DFT results

Within r2SCAN+rVV10, wurtzite Al0.67Sc0.33N with Lu on 4.17% of the cation sites (stress-free, one quasi-random Al30Sc16Lu2N48 cell, uniform polarization reversal through the layered hexagonal structure) (remark: this method missed its lab check; real films switch at far lower fields) is found to have an E_c (intrinsic, max. path slope, forward) of 11.7 MV/cm and an intrinsic coercive field from max. dE/dP along the path, backward switching of 12.0 MV/cm.
wurtzite AlN doped with 8.33% La on the cation sites (uniform switching path through layered-hexagonal, (0001) film, ε_biax = +2%, one quasirandom Al44La4N48 cell) was studied in DFT (LDA) (remark: the same calculation in r2SCAN+rVV10 missed its lab check; real films switch at far lower fields), where its E_c (intrinsic, max. path slope, forward) equals 26.2 MV/cm and its intrinsic coercive field from max. dE/dP along the path, backward switching equals 25.6 MV/cm.
Within DFT-r2SCAN, wurtzite GaN with Zn on 6.25% of the cation sites and Mo on 2.08% of the cation sites (stress-free, one quasi-random Ga44Zn3MoN48 cell, uniform polarization reversal through the layered hexagonal structure) (remark: the same calculation in r2SCAN+rVV10 missed its lab check; real films switch at far lower fields) is found to have an E_c (intrinsic, max. path slope, forward) of 34.4 MV/cm and an intrinsic coercive field from max. dE/dP along the path, backward switching of 35.2 MV/cm.
Within DFT (LDA), wurtzite GaN doped with 50% Sc on the cation sites (zero pressure, single Ga24Sc24N48 SQS realization, uniform (no nucleation or domain walls) switching through the layered hexagonal structure) (remark: the same calculation in r2SCAN+rVV10 missed its lab check; real films switch at far lower fields) is found to have an E_c (intrinsic, max. path slope, forward) of 6.7 MV/cm and an intrinsic coercive field from max. dE/dP along the path, backward switching of 6.6 MV/cm.
Within DFT-PBEsol, wurtzite ZnO doped with 75% Mg on the cation sites (zero pressure, single Mg36Zn12O48 SQS realization, uniform (no nucleation or domain walls) switching through the layered hexagonal structure) (remark: the same calculation in r2SCAN+rVV10 missed its lab check; real films switch at far lower fields) is found to have an E_c (intrinsic, max. path slope, forward) of 11.2 MV/cm and an intrinsic coercive field from max. dE/dP along the path, backward switching of 11.3 MV/cm.
wurtzite AlN with 12.5% Zn and 12.5% Si on the cation sublattice (zero pressure, single Al36Zn6Si6N48 SQS realization, uniform (no nucleation or domain walls) switching through the layered hexagonal structure) was studied in r2SCAN+rVV10 (remark: this method missed its lab check; real films switch at far lower fields), where its E_c (intrinsic, max. path slope, forward) equals 37.0 MV/cm and its intrinsic coercive field from max. dE/dP along the path, backward switching equals 36.8 MV/cm.
Within DFT-PBEsol, polar orthorhombic (Pca21) ZrO2 with Si on 3.12% of the cation sites (stress-free, one quasi-random Zr31SiO64 cell, uniform polarization reversal with the polar and spacer layers swapping roles) (remark: the same calculation in r2SCAN+rVV10 missed its lab check; real films switch at far lower fields) is found to have an E_c (intrinsic, max. path slope, forward) of 8.3 MV/cm and an intrinsic coercive field from max. dE/dP along the path, backward switching of 8.4 MV/cm.
Within DFT (LDA), polar orthorhombic (Pca21) HfO2 with Si on 6.25% of the cation sites, with the dopants filling adjacent cation planes in turn, normal to the polar phase's b axis (stress-free, Hf30Si2O64 cell, uniform polarization reversal with oxygen crossing the cation planes, through Pbcm) (remark: the same calculation in r2SCAN+rVV10 missed its lab check; real films switch at far lower fields) is found to have an E_c (intrinsic, max. path slope, forward) of 30.9 MV/cm and an intrinsic coercive field from max. dE/dP along the path, backward switching of 20.4 MV/cm.
wurtzite GaN with 4.17% Ca and 4.17% Ti on the cation sublattice (zero pressure, single Ga44Ca2Ti2N48 SQS realization, uniform (no nucleation or domain walls) switching through the layered hexagonal structure) was studied in DFT (LDA) (remark: the same calculation in r2SCAN+rVV10 missed its lab check; real films switch at far lower fields), where its E_c (intrinsic, max. path slope, forward) equals 37.1 MV/cm and its intrinsic coercive field from max. dE/dP along the path, backward switching equals 36.5 MV/cm.
wurtzite GaN doped with 8.33% B on the cation sites (uniform switching path through layered-hexagonal, (0001) film, ε_biax = -1%, one quasirandom Ga44B4N48 cell) was studied in DFT-r2SCAN (remark: the same calculation in r2SCAN+rVV10 missed its lab check; real films switch at far lower fields), where its E_c (intrinsic, max. path slope, forward) equals 40.1 MV/cm and its intrinsic coercive field from max. dE/dP along the path, backward switching equals 40.7 MV/cm.
Within DFT-r2SCAN, wurtzite AlN with Mg on 8.33% of the cation sites and Zr on 8.33% of the cation sites (stress-free, one quasi-random Al40Mg4Zr4N48 cell, uniform polarization reversal through the layered hexagonal structure) (remark: the same calculation in r2SCAN+rVV10 missed its lab check; real films switch at far lower fields) is found to have an E_c (intrinsic, max. path slope, forward) of 22.7 MV/cm and an intrinsic coercive field from max. dE/dP along the path, backward switching of 21.6 MV/cm.
Within r2SCAN+rVV10, wurtzite GaN with Ca on 6.25% of the cation sites and compensating vacancies on 2.08% of the N sites (zero pressure, single Ga45Ca3N47 SQS realization, uniform (no nucleation or domain walls) switching through the layered hexagonal structure) (remark: this method missed its lab check; real films switch at far lower fields) is found to have an E_c (intrinsic, max. path slope, forward) of 40.5 MV/cm and an intrinsic coercive field from max. dE/dP along the path, backward switching of 40.4 MV/cm.